First-principles data

Crystal & Case & Theory & Remark & Result \\
\hline
the reaction HCHO* → HCO* + H* on Rh(111) precovered with 2.5 Me-amd per nm² & 1.57 nm² cell, Me-amd: N,N'-dimethylacetamidinate & rev-vdW-DF2 & this method missed its lab check on clean surfaces' barriers & barrier height from the adsorbed reactant to the transition state 0.11 eV; reverse activation barrier from the separately adsorbed products 0.66 eV \\
reaction Ir(C2H4)2(acac)* → Ir(C2H4)2* + acac* on Ir(211) precovered with 7.7 NH per nm² & 1.82 nm² cell, acac: acetylacetonate & rev-vdW-DF2 & this method missed its lab check on clean surfaces' barriers; the barrier may be far too high, as the path may not begin at the reactant's lowest pose; DFT didn't follow the whole path & barrier height from the adsorbed reactant to the transition state 1.03 eV; E_a,app (from the gas-phase reactant) -0.42 eV \\